otherwise H-terminated Si(001)-(2×1) with rebonded SB steps, reaction GeH3SiH3(g) → GeH2SiH3* + H* (dissociative adsorption) at two neighbouring rebonded atoms at a step's foot (bare Si and bare Si), 4.73 nm² surface cell
functional: RPBE//r²SCAN+rVV10
remark: r2SCAN+rVV10 missed its lab check on barriers
E_a from the adsorbed state: 0.03 eV
saddle-point energy relative to the separated reactants: 0.09 eV
reverse activation energy: 2.22 eV
energetic span δE, max(E_j − E_i) with state j after state i: 0.09 eV

amorphous SiO2 with 4.1 OH/nm², reaction O-SiHMe2* + H2O → O-SiMe2(OH)* + H2 (co-reactant's ligand exchange; following O-H* + SiH2Me2 → O-SiHMe2* + H2; the grafted Si is bonded to one O of the surface), 1.45 nm² surface cell
functional: RPBE//r²SCAN+rVV10
remark: r2SCAN+rVV10 missed its lab check on barriers; one patch of a glass that a learned potential made
E_a from the adsorbed state: 1.79 eV
saddle-point energy relative to the separated reactants: 1.54 eV
E_b,rev referenced to the adsorbed products: 2.50 eV

β-Si3N4(0001) with 6.0 NH2 and 6.0 NH per nm², reaction N-H* + N-SiHCl2* → (N)2SiHCl* + HCl (later ligand exchange; following N-H* + SiHCl3 → N-SiHCl2* + HCl; the grafted Si is bonded to one NH of the surface), 1.50 nm² cell
functional: r²SCAN+rVV10
remark: this method missed its lab check on barriers; a higher saddle may lie on the way; the saddle covers only a later part of the step
reaction barrier: 1.27 eV
E_b,rev referenced to the adsorbed products: 0.31 eV
overall barrier height, largest energy difference between any state and a later, higher one, counting desorption: 1.88 eV

bare Ru(0001) surface, reaction SiCl4 → SiCl3* + Cl* (dissociative adsorption), 1.01 nm² surface cell
functional: rev-vdW-DF2//r²SCAN+rVV10
remark: r2SCAN+rVV10 missed its lab check on barriers
E_a from the adsorbed state: 0.22 eV
saddle-point energy relative to the separated reactants: -0.33 eV
energetic span δE, max(E_j − E_i) with state j after state i: 0.22 eV

bare Cu(111) surface, reaction Mo(cht)(CO)3 → Mo(cht)(CO)2* + CO* (Mo(cht)(CO)3 = tricarbonyl(cycloheptatriene)molybdenum), 0.88 nm² supercell
functional: RPBE//r²SCAN+rVV10
remark: r2SCAN+rVV10 missed its lab check on barriers; a higher saddle may lie on the way; the adsorbed molecule has a nearly broken bond
activation barrier relative to the adsorbed state: 0.45 eV

hydroxylated m-HfO2(001), OH_br density = 7.6 nm⁻² (br = bridging), reaction O-H* + (O)2Hf(NMe2)2* → (O)3Hf(NMe2)* + HNMe2 (later ligand exchange; following O-H* + Hf(NMe2)4 → O-Hf(NMe2)3* + HNMe2 and then O-H* + O-Hf(NMe2)3* → (O)2Hf(NMe2)2* + HNMe2; the grafted Hf is bonded to three O of the surface), 1.06 nm² surface cell
functional: ωB97M-V//r²SCAN+rVV10
remark: r2SCAN+rVV10 missed its lab check on barriers; may be largely strain
reaction barrier: 0.91 eV
E_b,rev referenced to the adsorbed products: 1.23 eV
overall barrier height, largest energy difference between any state and a later, higher one, counting desorption: 1.23 eV

bare Mo(110) surface, reaction BuSH → C4H9S* + H* (BuSH = butanethiol), 1.12 nm² supercell
functional: optB88-vdW//r²SCAN+rVV10
remark: r2SCAN+rVV10 missed its lab check on barriers
activation barrier relative to the adsorbed state: 0.18 eV
E_TS − E(separated reactants): -1.67 eV

amorphous Al2O3 with 7.2 OH per nm², reaction [C6H6N]* + Mo(C6H6)2 → [C6H6N]Mo(C6H6)* + C6H6 at a full inhibitor layer of aniline (bound by aniline + OH* → C6H6N* + H2O; 4.5 per nm²), 1.11 nm² cell
functional: rev-vdW-DF2//r²SCAN+rVV10
remark: not checked against measurements; a higher saddle may lie on the way; from a constrained structure, not a true saddle; one patch of a glass that a learned potential made; the slab has a lower form
activation barrier relative to the adsorbed state: 5.59 eV